Simulation summary

monoclinic ordered W0.4Mo0.6S0.6Se1.4 [Cm], neutral W vacancy (next to 2 S and 4 Se), relative to the pure elements, supercell of 30 atoms
functional: r²SCAN+D3(BJ)
E_form: 5.48 eV